Relaxed structures from a DFT study of HNEt2 adsorbed on Ir(111), with a quarter layer of O in fcc hollows (2×2)

They can include metastable forms and reference structures, such as a clean host or a free molecule. Learned potentials proposed many of the starting structures, and made any amorphous part.

A slab (C4H11Ir64NO4), relaxed in r2SCAN+rVV10 with the first 32 atoms held:
84
Lattice="10.8437 0 0 -5.4218 9.3909 0 0 0 29" pbc="T T F"
Ir 0 1.565 5
Ir 2.711 1.565 5
Ir 5.422 1.565 5
Ir 8.133 1.565 5
Ir -1.355 3.913 5
Ir 1.355 3.913 5
Ir 4.066 3.913 5
Ir 6.777 3.913 5
Ir -2.711 6.261 5
Ir 0 6.261 5
Ir 2.711 6.261 5
Ir 5.422 6.261 5
Ir -4.066 8.608 5
Ir -1.355 8.608 5
Ir 1.355 8.608 5
Ir 4.066 8.608 5
Ir 1.355 0.783 7.213
Ir 4.066 0.783 7.213
Ir 6.777 0.783 7.213
Ir 9.488 0.783 7.213
Ir 0 3.13 7.213
Ir 2.711 3.13 7.213
Ir 5.422 3.13 7.213
Ir 8.133 3.13 7.213
Ir -1.355 5.478 7.213
Ir 1.355 5.478 7.213
Ir 4.066 5.478 7.213
Ir 6.777 5.478 7.213
Ir -2.711 7.826 7.213
Ir 0 7.826 7.213
Ir 2.711 7.826 7.213
Ir 5.422 7.826 7.213
Ir -1.355 2.348 9.381
Ir 1.361 2.348 9.395
Ir 4.074 2.348 9.383
Ir 6.781 2.34 9.399
Ir -2.704 4.69 9.378
Ir -0.002 4.69 9.375
Ir 2.72 4.691 9.375
Ir 5.424 4.691 9.381
Ir -4.064 7.045 9.381
Ir -1.347 7.042 9.397
Ir 1.358 7.05 9.401
Ir 4.064 7.043 9.399
Ir -5.418 9.386 9.376
Ir -2.708 9.386 9.379
Ir 0.016 9.381 9.405
Ir 2.699 9.38 9.414
Ir 0.073 1.609 11.624
Ir 2.647 1.609 11.628
Ir 5.483 1.606 11.632
Ir 8.075 1.603 11.622
Ir -1.354 3.91 11.56
Ir 1.358 3.86 11.626
Ir 4.07 3.911 11.556
Ir 6.78 3.857 11.632
Ir -2.665 6.286 11.627
Ir -0.061 6.271 11.6
Ir 2.776 6.273 11.61
Ir 5.375 6.288 11.634
Ir -1.375 8.546 11.607
Ir 4.077 8.541 11.617
Ir -4.067 8.61 11.556
Ir 1.348 8.592 11.736
O 4.049 0.804 12.826
O 9.519 0.808 12.816
O 1.355 5.483 12.864
O 6.779 5.478 12.854
H 1.528 7.216 13.869
N 1.314 8.213 13.931
H -0.731 7.801 13.975
H 3.325 8.699 14.216
H 7.301 1.456 14.296
C -0.002 8.286 14.629
H -0.291 9.332 14.707
C 2.398 8.802 14.774
C 7.575 0.851 15.164
H 8.492 1.27 15.58
H 2.492 8.176 15.667
H 6.786 0.95 15.912
H 0.371 6.56 15.884
C -0.004 7.583 15.976
H -1.033 7.525 16.335
H 0.583 8.104 16.732

A slab (C4H11Ir64NO4), relaxed in r2SCAN+rVV10 with the first 32 atoms held:
84
Lattice="10.8437 0 0 -5.4218 9.3909 0 0 0 29" pbc="T T F"
Ir 0 1.565 5
Ir 2.711 1.565 5
Ir 5.422 1.565 5
Ir 8.133 1.565 5
Ir -1.355 3.913 5
Ir 1.355 3.913 5
Ir 4.066 3.913 5
Ir 6.777 3.913 5
Ir -2.711 6.261 5
Ir 0 6.261 5
Ir 2.711 6.261 5
Ir 5.422 6.261 5
Ir -4.066 8.608 5
Ir -1.355 8.608 5
Ir 1.355 8.608 5
Ir 4.066 8.608 5
Ir 1.355 0.783 7.213
Ir 4.066 0.783 7.213
Ir 6.777 0.783 7.213
Ir 9.488 0.783 7.213
Ir 0 3.13 7.213
Ir 2.711 3.13 7.213
Ir 5.422 3.13 7.213
Ir 8.133 3.13 7.213
Ir -1.355 5.478 7.213
Ir 1.355 5.478 7.213
Ir 4.066 5.478 7.213
Ir 6.777 5.478 7.213
Ir -2.711 7.826 7.213
Ir 0 7.826 7.213
Ir 2.711 7.826 7.213
Ir 5.422 7.826 7.213
Ir 1.359 2.346 9.397
Ir 4.072 2.347 9.381
Ir 6.783 2.341 9.398
Ir -1.353 2.35 9.38
Ir -2.704 4.691 9.379
Ir -0.002 4.69 9.378
Ir 2.719 4.692 9.373
Ir 5.423 4.691 9.381
Ir -4.061 7.045 9.381
Ir -1.347 7.043 9.399
Ir 4.066 7.044 9.399
Ir 1.358 7.051 9.401
Ir -5.415 9.385 9.375
Ir -2.706 9.386 9.381
Ir 0.015 9.382 9.405
Ir 2.702 9.382 9.409
Ir 0.052 1.597 11.63
Ir 2.634 1.61 11.628
Ir 5.48 1.609 11.616
Ir 8.08 1.602 11.627
Ir -1.354 3.911 11.561
Ir 1.354 3.855 11.63
Ir 4.068 3.908 11.556
Ir 6.778 3.857 11.632
Ir -2.664 6.286 11.632
Ir -0.065 6.281 11.619
Ir 2.766 6.268 11.598
Ir 5.375 6.288 11.628
Ir -1.363 8.53 11.629
Ir -4.061 8.609 11.557
Ir 4.088 8.557 11.604
Ir 1.377 8.598 11.716
O 4.039 0.791 12.81
O 9.492 0.794 12.852
O 1.344 5.478 12.857
O 6.776 5.477 12.854
H 3.044 7.127 13.926
N 1.373 8.402 13.924
H 0.701 7.635 13.978
H 5.999 0.97 14.055
C 2.623 7.9 14.571
H 3.331 8.73 14.587
C 6.224 0.146 14.728
H -1.197 8.729 14.808
H 7.01 0.495 15.399
C -0.44 9.121 15.49
H 1.66 6.503 15.911
H 4.549 0.598 15.989
C 2.389 7.316 15.952
H -0.221 8.363 16.243
H 3.329 6.901 16.318
H 2.048 8.058 16.675

A slab (C4H11Ir64NO4), relaxed in r2SCAN+rVV10 with the first 32 atoms held:
84
Lattice="10.8437 0 0 -5.4218 9.3909 0 0 0 29" pbc="T T F"
Ir 0 1.565 5
Ir 2.711 1.565 5
Ir 5.422 1.565 5
Ir 8.133 1.565 5
Ir -1.355 3.913 5
Ir 1.355 3.913 5
Ir 4.066 3.913 5
Ir 6.777 3.913 5
Ir -2.711 6.261 5
Ir 0 6.261 5
Ir 2.711 6.261 5
Ir 5.422 6.261 5
Ir -4.066 8.608 5
Ir -1.355 8.608 5
Ir 1.355 8.608 5
Ir 4.066 8.608 5
Ir 1.355 0.783 7.213
Ir 4.066 0.783 7.213
Ir 6.777 0.783 7.213
Ir 9.488 0.783 7.213
Ir 0 3.13 7.213
Ir 2.711 3.13 7.213
Ir 5.422 3.13 7.213
Ir 8.133 3.13 7.213
Ir -1.355 5.478 7.213
Ir 1.355 5.478 7.213
Ir 4.066 5.478 7.213
Ir 6.777 5.478 7.213
Ir -2.711 7.826 7.213
Ir 0 7.826 7.213
Ir 2.711 7.826 7.213
Ir 5.422 7.826 7.213
Ir -1.349 2.348 9.383
Ir 1.359 2.344 9.401
Ir 6.782 2.345 9.405
Ir 4.07 2.35 9.383
Ir -2.703 4.691 9.376
Ir 0.001 4.692 9.383
Ir 2.718 4.691 9.381
Ir 5.422 4.691 9.381
Ir -4.063 7.047 9.394
Ir -1.355 7.042 9.402
Ir 1.359 7.044 9.384
Ir 4.073 7.041 9.402
Ir -5.413 9.386 9.39
Ir -2.713 9.388 9.394
Ir 0.005 9.385 9.381
Ir 2.712 9.385 9.383
Ir 0.054 1.607 11.63
Ir 2.657 1.607 11.627
Ir 5.48 1.597 11.635
Ir 8.08 1.595 11.637
Ir -1.355 3.912 11.561
Ir 1.356 3.854 11.634
Ir 4.07 3.912 11.561
Ir 6.781 3.851 11.631
Ir -2.655 6.28 11.615
Ir -0.053 6.289 11.634
Ir 2.762 6.289 11.634
Ir 5.361 6.284 11.625
Ir -1.342 8.545 11.625
Ir 4.056 8.54 11.628
Ir -4.063 8.607 11.608
Ir 1.357 8.607 11.56
O 4.067 0.789 12.847
O 9.495 0.778 12.849
O 1.355 5.478 12.853
O 6.773 5.478 12.863
H -4.012 8.57 13.356
H -1.586 7.98 14.306
H -1.547 5.491 14.565
H 5.566 8.11 14.563
C -4.224 8.384 14.615
H 0.781 1.081 14.723
H 7.121 6.443 14.682
H 2.49 0.692 14.946
N -3.443 7.348 15.047
C 1.473 0.366 15.166
C -2.004 7.499 15.206
C -1.352 6.149 15.417
H -0.271 6.261 15.499
H -1.806 8.169 16.047
H 1.329 0.353 16.25
H -1.725 5.667 16.323

A slab (C4H11Ir64NO4), relaxed in rev-vdW-DF2 with the first 32 atoms held:
84
Lattice="10.9141 0 0 -5.4571 9.4519 0 0 0 29.1885" pbc="T T F"
Ir 0 1.575 5.033
Ir 2.729 1.575 5.033
Ir 5.457 1.575 5.033
Ir 8.186 1.575 5.033
Ir -1.364 3.938 5.033
Ir 1.364 3.938 5.033
Ir 4.092 3.938 5.033
Ir 6.821 3.938 5.033
Ir -2.729 6.302 5.033
Ir 0 6.302 5.033
Ir 2.729 6.302 5.033
Ir 5.457 6.302 5.033
Ir -4.092 8.664 5.033
Ir -1.364 8.664 5.033
Ir 1.364 8.664 5.033
Ir 4.092 8.664 5.033
Ir 1.364 0.788 7.26
Ir 4.092 0.788 7.26
Ir 6.821 0.788 7.26
Ir 9.55 0.788 7.26
Ir 0 3.15 7.26
Ir 2.729 3.15 7.26
Ir 5.457 3.15 7.26
Ir 8.186 3.15 7.26
Ir -1.364 5.514 7.26
Ir 1.364 5.514 7.26
Ir 4.092 5.514 7.26
Ir 6.821 5.514 7.26
Ir -2.729 7.877 7.26
Ir 0 7.877 7.26
Ir 2.729 7.877 7.26
Ir 5.457 7.877 7.26
Ir -1.364 2.362 9.442
Ir 4.1 2.363 9.445
Ir -2.724 4.721 9.44
Ir -0.002 4.721 9.437
Ir 2.736 4.722 9.436
Ir 5.459 4.723 9.443
Ir -4.091 7.09 9.443
Ir -5.455 9.449 9.438
Ir -2.726 9.448 9.44
Ir 1.369 2.363 9.463
Ir 6.824 2.356 9.466
Ir -1.357 7.088 9.464
Ir 1.366 7.097 9.463
Ir 4.091 7.09 9.467
Ir 0.016 9.442 9.466
Ir 2.715 9.441 9.476
Ir -1.363 3.935 11.634
Ir 4.096 3.936 11.63
Ir -4.094 8.665 11.63
Ir 0.068 1.615 11.697
Ir 2.671 1.613 11.703
Ir 5.511 1.613 11.704
Ir 8.134 1.61 11.694
Ir 1.366 3.889 11.699
Ir 6.823 3.887 11.704
Ir -2.688 6.324 11.698
Ir -0.055 6.307 11.669
Ir 2.789 6.312 11.682
Ir 5.415 6.327 11.708
Ir -1.386 8.611 11.676
Ir 4.103 8.604 11.69
Ir 1.354 8.649 11.81
O 4.079 0.808 12.927
O 9.581 0.814 12.913
O 6.824 5.513 12.947
O 1.366 5.519 12.957
H 1.606 7.279 13.963
H -0.708 7.723 14.027
N 1.317 8.268 14.03
H 3.298 8.884 14.344
H 7.212 1.51 14.369
C -0.017 8.242 14.709
H -0.377 9.273 14.802
C 2.349 8.935 14.887
C 7.471 0.915 15.259
H 8.353 1.38 15.722
H 2.466 8.322 15.797
H 0.435 6.504 15.939
H 6.637 0.982 15.973
C 0 7.51 16.045
H -1.037 7.387 16.39
H 0.549 8.05 16.828

A slab (C4H11Ir64NO4), relaxed in vdW-DF2 with the first 32 atoms held:
84
Lattice="11.2731 0 0 -5.6365 9.7628 0 0 0 30.1484" pbc="T T F"
Ir 0 1.627 5.198
Ir 2.818 1.627 5.198
Ir 5.637 1.627 5.198
Ir 8.455 1.627 5.198
Ir -1.409 4.068 5.198
Ir 1.409 4.068 5.198
Ir 4.227 4.068 5.198
Ir 7.045 4.068 5.198
Ir -2.818 6.509 5.198
Ir 0 6.509 5.198
Ir 2.818 6.509 5.198
Ir 5.637 6.509 5.198
Ir -4.227 8.949 5.198
Ir -1.409 8.949 5.198
Ir 1.409 8.949 5.198
Ir 4.227 8.949 5.198
Ir 1.409 0.814 7.499
Ir 4.227 0.814 7.499
Ir 7.045 0.814 7.499
Ir 9.864 0.814 7.499
Ir 0 3.254 7.499
Ir 2.818 3.254 7.499
Ir 5.637 3.254 7.499
Ir 8.455 3.254 7.499
Ir -1.409 5.695 7.499
Ir 1.409 5.695 7.499
Ir 4.227 5.695 7.499
Ir 7.045 5.695 7.499
Ir -2.818 8.136 7.499
Ir 0 8.136 7.499
Ir 2.818 8.136 7.499
Ir 5.637 8.136 7.499
Ir 4.233 2.44 9.746
Ir 9.863 2.44 9.744
Ir -2.811 4.876 9.737
Ir -0.002 4.879 9.738
Ir 2.827 4.878 9.736
Ir 5.638 4.879 9.741
Ir -4.227 7.324 9.742
Ir -5.633 9.759 9.739
Ir -2.816 9.76 9.742
Ir 1.411 2.442 9.768
Ir 7.045 2.435 9.765
Ir -1.405 7.323 9.758
Ir 1.41 7.33 9.769
Ir 4.221 7.324 9.763
Ir 0.018 9.752 9.77
Ir 2.805 9.754 9.782
Ir -1.405 4.066 12.005
Ir 4.233 4.066 12.002
Ir -4.227 8.954 12
Ir 0.111 1.698 12.106
Ir 2.719 1.698 12.11
Ir 5.729 1.694 12.107
Ir 8.356 1.698 12.089
Ir 1.414 3.98 12.112
Ir 7.048 3.978 12.11
Ir -0.105 6.544 12.073
Ir 2.922 6.54 12.088
Ir -2.741 6.552 12.104
Ir 5.554 6.556 12.113
Ir -1.431 8.843 12.074
Ir 4.243 8.832 12.087
Ir 1.405 8.941 12.194
O 4.218 0.821 13.237
O 9.884 0.83 13.213
O 1.406 5.714 13.277
O 7.046 5.698 13.278
H 1.664 7.609 14.492
H -0.646 8.056 14.589
N 1.387 8.591 14.554
H 3.382 9.219 14.825
H 7.523 1.551 14.888
C 0.036 8.595 15.242
H -0.313 9.625 15.296
C 2.458 9.27 15.392
C 7.776 0.957 15.767
H 8.661 1.403 16.225
H 2.598 8.671 16.297
H 6.953 1.031 16.481
H 0.449 6.904 16.558
C 0.04 7.916 16.622
H -0.99 7.838 16.974
H 0.606 8.473 17.37
